{"formula": "K₃MoCl₆", "sg": "Fm3̄m, no. 225", "xc": "PBEsol", "volume [Å³/atom]": 30}
{"formula": "ordered W₀.₅Mo₀.₅Se₀.₂₅Te₁.₇₅", "sg": "Pm, no. 6", "xc": "r2SCAN+rVV10", "volume [Å³/atom]": 26}
{"formula": "CsTlTiCl₆", "sg": "P3m1, no. 156", "xc": "PBEsol", "density [g/cm³]": 3.971, "mean distance to the nearest neighbour [Å]": 2.551, "lattice constant a [Å]": 6.957, "lattice constant c [Å]": 5.964, "mean distance from the Cl site to its first shell of neighbours [Å]": 2.338}
{"formula": "ordered W₀.₇₅Mo₀.₂₅Se₀.₅Te₁.₅", "sg": "Pm, no. 6", "xc": "r2SCAN+D3(BJ)", "volume [Å³/atom]": 25}
{"formula": "Hf2Au", "sg": "I4/mmm", "xc": "PBE", "density of states within about 0.2 eV of the Fermi level [states/eV per atom]": 0.355, "mean Fermi velocity [10⁵ m/s]": 4.968}
{"formula": "NiIn₂", "sg": "P3̄m1, no. 164", "xc": "MACE-MPA-0 (machine-learned potential)", "lowest optical phonon at the zone centre (negative if imaginary) [cm⁻¹]": 66.22}
{"formula": "Mg₂CdFeO₄", "sg": "P4/mmm, no. 123", "case": "10 GPa", "xc": "PBEsol", "volume [Å³/atom]": 11}
{"formula": "TiMo", "sg": "Pm3̄m, no. 221", "xc": "rSCAN", "density of states within about 0.2 eV of the Fermi level [states/eV per atom]": 1.731, "mean Fermi velocity [10⁵ m/s]": 4.256}